First-principles data

Task: estimate the PBE0-D3(BJ)/SMD//B3LYP-D4 result for the aqueous reaction of water with the SiO2 model cluster Si(OH)2F-OSiH3 that breaks the Si–O bond (microsolvated by 4 additional waters, in pure water, associative channel) (remark: this method missed its lab check).
Answer: G(reactant complex) − G(separated reactants) at 25 °C 3.8 kJ mol⁻¹, first transition-state free energy referenced to the reactants at infinite separation (silicon–oxygen bond formation, 25 °C) 43.8 kJ mol⁻¹, relative Gibbs energy of intermediate 1 (adduct, 25 °C, separated reactants = 0) 31.6 kJ mol⁻¹, Gibbs free energy of the second intermediate (adduct) relative to the separated reactants at 25 °C 46.5 kJ mol⁻¹, relative Gibbs energy of the third transition state (hydrogen transfer, 25 °C, separated reactants = 0) 54.3 kJ mol⁻¹ and ΔG(INT3, adduct) vs. separated reactants at 25 °C 50.8 kJ mol⁻¹

Q: What does r²SCAN+rVV10 give for the band of the Si-O stretch of OH bonded to Si (the lower in wavenumber of 2 such; 5 modes per cell) on α-quartz SiO2(10-10) (7.6 vicinal silanols nm⁻²) (A_cell = 1.3 nm²)?
A: The mean internuclear distance r of the bonds taking part in the stretch is 1.634 Å and the Cartesian interatomic force constant along the bond is 25.0 eV/Å².

Task: estimate the r²SCAN+rVV10 result for wz-GaN:Li,Si with 4.17% Li and 8.33% Si as percentages of all cation sites (stress-free, one Ga42Si4Li2N48 SQS, homogeneous ferroelectric reversal along the path through the layered-hexagonal nonpolar reference) (remark: this method missed its lab check; real films switch at far lower fields).
Answer: intrinsic E_c from the steepest slope of the path (forward) 41.7 MV/cm and backward intrinsic coercive field (maximum-slope estimate from the switching path) 43.2 MV/cm

Task: estimate the DD-RSH-CAM result for Bi incorporated on the Se sublattice in antimonselite (antimony selenide) (substitutional on Wyckoff letter c (multiplicity 4), antimony coordination number 3, mean neighbour distance 2.87 Å) (remark: this method missed its lab check).
Answer: lowest stable charge state q -1 e

Task: estimate the r²SCAN+rVV10 result for an antiparallel bilayer of CdI2-type ZnBr2 on SnS2 in AbC BaC stacking (sites lettered from the bottom, anions in capitals, strained to a common lattice) (remark: not checked against measurements).
Answer: calculated band-gap energy 1.95 eV

Task: estimate the HSE06 result for a C dangling bond (backed by three Si, a C adatom over a second-layer C) with added Cl near the interface of SiO2 on the polar faces of 4H-SiC (depth 0.4 Å from interface 1 into amorphous SiO2, 4H-SiC Si face (0001)) (remark: one site in one model; a lower structure may be missing; the passivant also bonds to other atoms; the defect moves or rebonds away from this site; this method missed its lab check).
Answer: Fermi level above the 4H-SiC VBM at which charge states +2 and 0 have equal formation energy 0.96 eV

Q: What does HSE06 (partly with r²SCAN force constants) + T-matrix give for Ti on B's site in zinc-blende BP (space group F-43m) (charge +1, Ti relaxed off the site) (remark: not checked against measurements; from a small supercell, whose images affect the defect strongly)?
A: The lowest resonant phonon-scattering frequency, sharp or broad, from the scattering phase shifts is 4.7 THz.

Q: What does HSE06 give for a pair made of F incorporated on the O sublattice and C incorporated on the Al sublattice in sapphire (alumina) (charge +3, spin 1/2, about C1 symmetry, nucleus: O with 3 Al at 1.88 to 2.00 Å, with the most spin)?
A: The principal component of A(¹⁷O) with the smallest absolute value is 65.6 MHz, the ¹⁷O A-tensor eigenvalue of intermediate magnitude is 65.9 MHz, the principal component of A(¹⁷O) with the largest absolute value is -289 MHz and the core spin-polarisation contribution to A_iso(¹⁷O) is 99.5 MHz.

Task: estimate the HISS result for N incorporated on the O sublattice in rutile tin dioxide (total magnetic moment 1 μB for q = +4 and 2 μB for q = +3, metastable configuration at q = +3) (remark: it has rearranged away from the named sites; the same atoms are lower as another defect; one charge is never the lowest (negative U)).
Answer: generalised configuration coordinate offset ΔQ between the +4 and +3 charge states 3.43 amu^½ Å and maximum atomic displacement between charge states +4 and +3 0.20 Å

Q: What does G0W0@ωB97X-D3(BJ)//ωB97X-D3(BJ) give for gaseous PhCHO (name: benzaldehyde) (remark: not checked against measurements)?
A: The vertical ionization energy from occupied level 12 (counted from the HOMO, degenerate levels as one) is 20.2 eV, the vertical ionization energy from occupied level 13 (counted from the HOMO, degenerate levels as one) is 21.2 eV, the vertical ionization energy from occupied level 14 (counted from the HOMO, degenerate levels as one) is 24.2 eV, the vertical ionization energy from occupied level 15 (counted from the HOMO, degenerate levels as one) is 26.9 eV and the vertical ionization energy from occupied level 16 (counted from the HOMO, degenerate levels as one) is 32.2 eV.

Task: estimate the r²SCAN result for Te-doped GaAlAs2 (P-4m2, 3.12% of As sites substituted, 6.8×10²⁰ cm⁻³) (chemically ordered alloy, periodic neutral impurities, r2SCAN lattice of the undoped host, spin-orbit coupling neglected) (remark: not checked against measurements).
Answer: electron–dopant scattering potential (rms matrix element × cell volume) for states 1.11 Å⁻¹ apart and 0.00 eV from the band edge 18 eV Å³

Q: What does r²SCAN ΔSCF give for a Zn atom (with a share of the trapped electrons; neighbours O at 1.98 and 2.07 Å; nearest metal Ga at 2.47 Å; 1.25 Å from the defect) at an O vacancy (charge 0; the missing O was bonded to 2 Ga and 1 Zn; nearest metals Zn at 1.3 Å, Ga at 1.5 Å, Ga at 2.9 Å, Ga at 3.2 Å and Ga at 3.3 Å) in amorphous 1:4:1 indium-gallium-zinc oxide (remark: not checked against measurements; a learned potential made the glass)?
A: The Zn 2p binding energy relative to the average for zinc in the defect-free film is 0.49 eV.

Q: What does r²SCAN-D4/SMD//B3LYP-D4 give for the aqueous cleavage of the Si-O bond of Si(CH3)(OH)2-OSiH3 (a cluster model of a low-k organosilicate) by acetic acid (3 further explicit waters, etchant at 1 mol/L, associative path) (remark: this method missed its lab check; the change with temperature is unreliable)?
A: The per-bond log10 TST rate (rate in s⁻¹) for 1 M etchant at T = 80 °C is -0.8.

Q: What does r²SCAN with a full core hole give for an O atom (neighbours Ga at 1.86 Å (which has 4 O), Zn at 1.88 Å (4 O), In at 2.10 Å (6 O)) in amorphous 2:3:1 indium-gallium-zinc oxide (defect-free quenched configuration #8, spectral broadening 1 eV, measured ZnO peak used as the energy calibration standard) (remark: such values missed their lab check; a learned potential made the glass)?
A: The leading-edge position of the O K-edge XAS at σ_abs = 0.25 Mb is 532.12 eV, the O K-edge XAS centroid (528–548 eV) is 538.40 eV, the E_peak (O K-edge XAS, peak 1 of 2) is 534.0 eV and the absorption peak position E_peak at the O K edge (peak 2 of 2) is 538.7 eV.

Q: What does r²SCAN with semicore states give for an O atom (bonded to 3 In at 2.05 to 2.13 Å) in amorphous indium gallium oxide with an atomic In:Ga ratio of 2:1 (melt-quench model no. 4, without defects) (remark: such values missed their lab check; a learned potential made the glass)?
A: The NQCC C_Q for ¹⁷O is 4.97 MHz.

Q: What does r²SCAN+rVV10 give for the reaction Si-H* + InEt3 → Si-InEt2* + C2H6 (ligand exchange on a hydrogen-ended surface) on Si(100)-2×1 slab with the dangling bond of every dimer atom saturated by one H (lateral cell size 1.18 nm²) (remark: its k-points omit Γ, so the gap may be too wide)?
A: The highest occupied orbital energy E_HOMO of the unreacted slab (vacuum level at zero) is -5.25 eV, the lowest unoccupied energy level of the starting slab with respect to vacuum is -3.56 eV and the slab HOMO energy vs. vacuum after reaction (any gas-phase product removed) is -4.95 eV.

Q: What does r²SCAN + T-matrix and Boltzmann transport give for Sr incorporated on the In sublattice in indium phosphide (-1 charge state, 1 × 10²⁰ defects per cm³, excluding phonon scattering by free carriers) (remark: this method missed its lab check on dopants that give free carriers; the defect's scattering is probably a little low)?
A: The k_L (T = 300 K, boundary scattering length 20 nm) is 3.67 W m-1 K-1, the k_L (T = 300 K, boundary scattering length 100 nm) is 7.60 W m-1 K-1 and the k_L (T = 300 K, boundary scattering length 1000 nm) is 13.2 W m-1 K-1.

Q: What does rev-vdW-DF2//r²SCAN+rVV10 give for the reaction Si3H8(g) → Si2H5* + SiH3* (dissociative adsorption; Si2H5 goes to the Ge rest atom and SiH3 to the Ge adatom) at an adatom and the nearest rest atom (bare Ge and bare Ge) on clean germanium (111) surface with a 2×2 array of adatoms (lateral cell area of 1.66 nm²) (remark: not checked against measurements)?
A: The adsorption energy before reaction (negative if bound) is -0.46 eV and the E_rxn (product vs. separated reactants) is -1.10 eV.

Task: estimate the r²SCAN+rVV10 result for the reaction Si2H6(g) → SiH3* + SiH3* (dissociative adsorption; SiH3 goes to the Al adatom and SiH3 to the Al rest atom) at an adatom and the nearest rest atom (bare Al and bare Al) on AlN(0001)-2x2 (clean, with Al adatoms) (lateral cell size 1.00 nm²).
Answer: ΔE_ZPE for reactant adsorption before reaction 0.02 eV

Q: What does r²SCAN ΔSCF give for an In atom (with a share of the trapped electrons; neighbours O at 2.17, 2.20 and 2.42 Å; nearest metal Ga at 3.08 Å; 2.93 Å from the defect) at interstitial H (charge -1; as a hydroxyl; nearest metals In at 2.6 Å, In at 2.6 Å, Zn at 2.8 Å, In at 2.9 Å and Zn at 3.1 Å) in amorphous In-Ga-Zn oxide (In:Ga:Zn = 2:1:2) (remark: not checked against measurements; a learned potential made the glass; it may ionize in a larger cell; metals trap two of the electrons, and in HSE06 such forms are almost never as stable as charge +1; without the cell's charged background, about 0.2 eV higher per unit of positive charge)?
A: The In 3d binding energy relative to the average for indium in the defect-free film is -0.69 eV.

Q: What does B3LYP-D4/C-PCM give for the intermediate in the aqueous cleavage of the Al-N bond of AlF2(H2O)-NHAl(OH)2(H2O) (a cluster model of AlN) by H2O2 (keeping its O-O bond) (3 further explicit waters, etchant at 1 mol/L, a path on which the metal first binds the new group; at this point: with the bond whole and a new group other than water on the metal)?
A: The Al-N bond distance (bond to the leaving group) is 1.998 Å.

Q: What does r²SCAN-D4//ωB97X-D3(BJ) give for the gas-phase dissociative electron attachment e⁻ + AsCl2(OiPr) → AsCl(OiPr) + Cl⁻ (remark: not checked against measurements)?
A: The minimum energy thermochemically required for the reaction at 0 K is -0.16 eV.

Q: What does r²SCAN on r²SCAN+rVV10 geometries give for a Si atom (in Cl3Si; bonded to 3 Cl, and to O of the surface) of reacted SiCl4 (split into Cl3Si (on La and O) and Cl (on La)) on bare hexagonal La2O3(0001) (coverage 0.83 per nm²) (remark: other products may be lower)?
A: The net Bader charge of the silicon atom in the ground state is 2.98 e.

Task: estimate the r²SCAN ΔSCF on r²SCAN+rVV10 geometries result for a Hf atom (bonded to 3 N and 5 C) of intact adsorbed HfCp(NMe2)3 on pristine platinum (111) substrate (adsorbed at a surface density of 0.94 × 10¹⁴ per cm²) (remark: its lab check passed, but had no case like this; its calibration, in a metal, may not carry over; less sure for a transition metal in a compound).
Answer: E_B(Hf 4f7/2) (E_F = 0, calibrated to one experimental line) 16.19 eV

Q: What does r²SCAN+rVV10 give for one Ar atom in non-crystalline Y2Si2O7 (at one cell's bottleneck, in a ring of 3 Y, 2 Si and 5 O atoms, centred 1.37 Å from the nearest atom of the undisturbed glass, closest contact Ar to O 2.49 Å, at the transition state) (remark: a learned potential made the glass; bonds of the glass change)?
A: The QTAIM charge of Ar is -0.02 e, the max. glass-atom displacement is 1.25 Å and the strain energy of the glass network is 2.34 eV.

Task: estimate the r²SCAN+rVV10 result for Li-doped polar orthorhombic Hf0.5Zr0.5O2 (Pca2₁) with Li on 6.25% of cation sites and charge-compensating vacancies on 4.69% of O sites (stress-free, one Hf15Zr15Li2O61 SQS, monodomain, 1 = long axis, 3 = polarization direction with fluorite as the nonpolar reference) (remark: not checked against measurements; the polar phase is strongly distorted; functionals disagree widely).
Answer: d33 1.4 pm/V and effective piezoelectric coefficient d33,f of a clamped film along c 2.08 pm/V

Task: estimate the r²SCAN+rVV10 result for an isolated slab with 6 metal-atom layers built from bulk antipolar Pbca HfO2 in the (010) orientation (both surfaces with 2 × (2 F in place of one O) per 50 Å² cell each, indexed to a 10.0 Å × 5.2 Å × 5.0 Å cell) (remark: not checked against measurements; the k-mesh can miss a band edge).
Answer: ionisation potential averaged over the two faces 8.24 eV, depth of the conduction band minimum below the vacuum level, averaged over both faces 3.43 eV and calculated band-gap energy (counting any surface states) 4.81 eV

Q: What does RPBE on rescaled r²SCAN geometries give for a free-standing 0.81 nm diameter [100] nanowire of Al3Zr (space group I4/mmm) (D023 structure, 12 atoms per repeat, as Al9Zr3, 300 K, current along the wire) (remark: not checked against measurements; functionals differ widely on its moments; its moments gain little, and may vanish with more k-points)?
A: The ballistic conductance at E − E_F = -0.2 eV is 5.77 G₀, the ballistic conductance at E − E_F = -0.1 eV is 4.95 G₀, the ballistic conductance at E − E_F = +0.1 eV is 3.80 G₀ and the ballistic conductance at E − E_F = +0.2 eV is 1.62 G₀.

Task: estimate the RPBE//rev-vdW-DF2 result for H transfer from adsorbed CH3C(CH2)NC(CH2)NCH(CH2)CH2 to the Ni/Si-terminated NiSi(010) surface (unit cell with b < a < c) to give CH2CH(CH2)NC(CH2)NC(CH2)CH2* and H* (remark: may include a sideways shift of the top layer, which this method favours).
Answer: energy barrier for the surface reaction from the adsorbed initial state 0.88 eV

Q: What does DD-PBE0 on r²SCAN+rVV10 geometries give for a periodic anatase TiO2/GeO2 (001) heterostructure (fully relaxed I-4m2 cell, repeat of 5 + 1 cation layers) (remark: not checked against measurements)?
A: The calculated band-gap energy is 3.46 eV.

Task: estimate the r²SCAN-D4//ωB97X-D3(BJ) result for gas-phase ligand exchange between TiI4 and GeH4 to form TiHI3 and GeH3I (remark: not checked against measurements).
Answer: activation enthalpy at 298 K relative to the separated reactants on the singlet surface 126.4 kJ mol⁻¹

Q: What does HSE06 on r²SCAN+rVV10 geometries give for W-site-doped 2H-WS2 (P63/mmc) with an atomic ratio Mo/(W + Mo) of 4.17% (7.7×10²⁰ cm⁻³) (periodically doped bulk layered solid, neutral dopants, cell held at the pristine r2SCAN+rVV10 size and shape, no spin-orbit interaction) (remark: not checked against measurements)?
A: The E_V(doped) − E_V(undoped) with the host cores aligned is -0.008 eV, the spectral weight P_Km(k) of the valence band edge state is 100 %, the molybdenum character of the valence band edge is 3.9 %, the doping-induced conduction band edge shift (aligned at the host cores) is -0.012 eV, the unfolded weight at the conduction band edge E_c is 97 % and the molybdenum character of the conduction band edge is 9.7 %.